tetragonal BaLi$_2$S$_2$ in I4/mmm | HSE06 hybrid DFT | calculated energy gap 2.95 eV